formula  case  functional  remark  result
amorphous SiO2 with 4.1 OH per nm²  MoOF4 adsorbed on a full inhibitor layer of acetic acid (bound by AcOH + OH* → C2H3O2* + H2O; 3.4 per nm²), 1.45 nm² cell  transition-state theory on ωB97M-V//r²SCAN+rVV10  not checked against measurements; one patch of a glass that a learned potential made; the slab has a lower form; with estimated vibrations  Arrhenius E$_{des}$ for intact molecular desorption at 400 °C 1.09 eV; log10 of the rate constant for non-dissociative desorption in s⁻¹ at 250 °C 7.4; log10 of the rate constant for non-dissociative desorption in s⁻¹ at 400 °C 9.7; log10 of the rate constant for non-dissociative desorption in s⁻¹ at 550 °C 11.2
hydroxylated monoclinic ZrO$_2$ ($\bar{1}$11) surface with a bridging OH density of 4.5 nm⁻²  H2O adsorbed on a full inhibitor layer of bis(dimethylamino)dimethylsilane (bound by SiMe2(NMe2)2 + H* → SiC4H12N* + C2H7N; 2.3 per nm²), lateral cell area: 1.33 nm²  transition-state theory on ωB97M-V//r²SCAN+rVV10  r2SCAN+rVV10 missed its lab check on layers' densities and losses  Arrhenius E$_{des}$ for intact molecular desorption at 250 °C 0.96 eV; log10 of the rate constant for non-dissociative desorption in s⁻¹ at 150 °C 5.2; log10 of the rate constant for non-dissociative desorption in s⁻¹ at 250 °C 7.4; log10 of the rate constant for non-dissociative desorption in s⁻¹ at 350 °C 8.8; log10 of the rate constant for non-dissociative desorption in s⁻¹ at 450 °C 9.9
hydroxylated wurtzite ZnO(0001), with 5.6 bridging OH per nm²  (dimethylamino)trimethylsilane adsorbed, 1.08 nm² cell  transition-state theory on r²SCAN+rVV10  not checked against measurements; includes a rearrangement of the surface; the polar slab has an unscreened field  Arrhenius E$_{des}$ for intact molecular desorption at 250 °C 0.89 eV; log10 of the pre-exponential factor for molecular desorption in s⁻¹ at 250 °C 19.0; log10 of the rate constant for non-dissociative desorption in s⁻¹ at 150 °C 8.4; log10 of the rate constant for non-dissociative desorption in s⁻¹ at 250 °C 10.4; log10 of the rate constant for non-dissociative desorption in s⁻¹ at 350 °C 11.8; log10 of the rate constant for non-dissociative desorption in s⁻¹ at 450 °C 12.8
TiN(111) covered by a complete O layer continuing the N sublattice, with H on one third of the O atoms  pyridine adsorbed, lateral cell area: 0.93 nm²  transition-state theory on rev-vdW-DF2//r²SCAN+rVV10  not checked against measurements  Arrhenius E$_{des}$ for intact molecular desorption at 250 °C 0.69 eV; log10 of the rate constant for non-dissociative desorption in s⁻¹ at 150 °C 8.2; log10 of the rate constant for non-dissociative desorption in s⁻¹ at 250 °C 9.8; log10 of the rate constant for non-dissociative desorption in s⁻¹ at 350 °C 10.8; log10 of the rate constant for non-dissociative desorption in s⁻¹ at 450 °C 11.6
Ru (0001), bare  HfCl4 adsorbed on a full inhibitor layer of methanesulfonic acid (bound by MeSO3H → CH3SO3* + ½ H2; 5.7 per nm²), less one molecule per cell,, lateral cell area: 1.57 nm²  transition-state theory on rev-vdW-DF2//r²SCAN+rVV10  not checked against measurements; a better pose may have been missed; the inhibitors move aside, over an unknown barrier; with estimated vibrations  Arrhenius E$_{des}$ for intact molecular desorption at 250 °C 1.25 eV; log10 of the rate constant for non-dissociative desorption in s⁻¹ at 150 °C 2.1; log10 of the rate constant for non-dissociative desorption in s⁻¹ at 250 °C 5.0; log10 of the rate constant for non-dissociative desorption in s⁻¹ at 350 °C 6.9
bare Cu(111)  benzoic acid adsorbed, 0.88 nm² cell  transition-state theory on rev-vdW-DF2//r²SCAN+rVV10  this method missed its lab check on desorption  Arrhenius E$_{des}$ for intact molecular desorption at 250 °C 0.58 eV; log10 of the rate constant for non-dissociative desorption in s⁻¹ at 150 °C 10.1; log10 of the rate constant for non-dissociative desorption in s⁻¹ at 250 °C 11.4; log10 of the rate constant for non-dissociative desorption in s⁻¹ at 350 °C 12.3; log10 of the rate constant for non-dissociative desorption in s⁻¹ at 450 °C 12.9
amorphous HfO$_2$ surface with an OH density of 6.7 nm⁻²  methylsilane adsorbed, lateral cell area: 1.19 nm²  transition-state theory on HSE06-D3(BJ)//r²SCAN+rVV10  not checked against measurements; one patch of a glass that a learned potential made  Arrhenius E$_{des}$ for intact molecular desorption at 250 °C 0.62 eV; log10 of the rate constant for non-dissociative desorption in s⁻¹ at 150 °C 8.1; log10 of the rate constant for non-dissociative desorption in s⁻¹ at 250 °C 9.6; log10 of the rate constant for non-dissociative desorption in s⁻¹ at 350 °C 10.5; log10 of the rate constant for non-dissociative desorption in s⁻¹ at 450 °C 11.2
bare Si$_{0.5}$Ge$_{0.5}$(100) in the p(2×2) buckled-dimer reconstruction  AsH3 adsorbed, lateral cell area: 1.22 nm²  transition-state theory on HSE06-D3(BJ)//r²SCAN+rVV10  not checked against measurements; one random arrangement of the alloy  Arrhenius E$_{des}$ for intact molecular desorption at 250 °C 1.04 eV; log10 of the rate constant for non-dissociative desorption in s⁻¹ at 150 °C 3.2; log10 of the rate constant for non-dissociative desorption in s⁻¹ at 250 °C 5.6; log10 of the rate constant for non-dissociative desorption in s⁻¹ at 350 °C 7.1; log10 of the rate constant for non-dissociative desorption in s⁻¹ at 450 °C 8.3
amorphous TiO$_2$ surface with an OH density of 4.1 nm⁻²  H2O adsorbed on a full inhibitor layer of 3-hexyne (bound by hexyne + H* → C6H11*; 2.7 per nm²), lateral cell area: 1.46 nm²  transition-state theory on r²SCAN+rVV10  this method missed its lab check on layers' densities and losses; one patch of a glass that a learned potential made  Arrhenius E$_{des}$ for intact molecular desorption at 250 °C 0.78 eV; log10 of the pre-exponential factor for molecular desorption in s⁻¹ at 250 °C 16.2; log10 of the rate constant for non-dissociative desorption in s⁻¹ at 150 °C 7.0; log10 of the rate constant for non-dissociative desorption in s⁻¹ at 250 °C 8.8; log10 of the rate constant for non-dissociative desorption in s⁻¹ at 350 °C 9.9; log10 of the rate constant for non-dissociative desorption in s⁻¹ at 450 °C 10.8
clean Ge(100)-p(2×2) with buckled dimers  BCl3 adsorbed, lateral cell area: 1.28 nm²  transition-state theory on rev-vdW-DF2//r²SCAN+rVV10  this method missed its lab check on desorption; the adsorbed molecule has a nearly broken bond  Arrhenius E$_{des}$ for intact molecular desorption at 250 °C 0.70 eV; log10 of the rate constant for non-dissociative desorption in s⁻¹ at 150 °C 7.5; log10 of the rate constant for non-dissociative desorption in s⁻¹ at 250 °C 9.1; log10 of the rate constant for non-dissociative desorption in s⁻¹ at 350 °C 10.2; log10 of the rate constant for non-dissociative desorption in s⁻¹ at 450 °C 10.9
amorphous Al$_2$O$_3$ surface with an OH density of 7.2 nm⁻²  MoF6 adsorbed on a full inhibitor layer of (dimethylamino)trimethylsilane (bound by SiMe3(NMe2) + H* → SiC3H9* + C2H7N; 2.7 per nm²), less one molecule per cell,, lateral cell area: 1.11 nm²  transition-state theory on HSE06-D3(BJ)//r²SCAN+rVV10  not checked against measurements; one patch of a glass that a learned potential made; the slab has a lower form; with estimated vibrations  Arrhenius E$_{des}$ for intact molecular desorption at 400 °C 0.88 eV; log10 of the rate constant for non-dissociative desorption in s⁻¹ at 250 °C 9.3; log10 of the rate constant for non-dissociative desorption in s⁻¹ at 400 °C 11.2; log10 of the rate constant for non-dissociative desorption in s⁻¹ at 550 °C 12.4
β-Si$_3$N$_4$(0001) with surface group densities of 6.0 nm⁻² (OH) and 6.0 nm⁻² (NH)  HfCl4 adsorbed on a full inhibitor layer of bis(dimethylamino)dimethylsilane (bound by SiMe2(NMe2)2 + H* → SiC4H12N* + C2H7N; 2.0 per nm²), less one molecule per cell,, lateral cell area: 1.50 nm²  transition-state theory on r²SCAN+rVV10  not checked against measurements; the slab has a lower form; with estimated vibrations  Arrhenius E$_{des}$ for intact molecular desorption at 250 °C 1.63 eV; log10 of the pre-exponential factor for molecular desorption in s⁻¹ at 250 °C 18.0; log10 of the rate constant for non-dissociative desorption in s⁻¹ at 150 °C -1.4; log10 of the rate constant for non-dissociative desorption in s⁻¹ at 250 °C 2.3; log10 of the rate constant for non-dissociative desorption in s⁻¹ at 350 °C 4.8